Computed values

[a mean-field microkinetic model on rev-vdW-DF2 (worse than guessing on published processes)] thermal ALD of Ni2Al3 on Al-terminated Ni2Al3(10-11) from Ni(iPr-dad)2, then Al(N(CH3)2)3, then H2, doses: 10 Pa for 2 s then 100 Pa for 10 s then 100 Pa for 10 s, with 5 s purges, iPr-dad: 1,4-diisopropyl-1,4-diazabutadiene (remark: this model missed its lab check; the precursor already loosens a ligand as it lands; the model has no sink for the precursor's carbon, so any that stays limits growth; the cycles deposit an excess of the co-reactant's metal, with solid C favoured; the co-reactant alone keeps depositing its own metal): net Al growth per cycle at 400 °C = 7.2 atoms/nm², net Ni growth per cycle at 400 °C = 0.00 atoms/nm²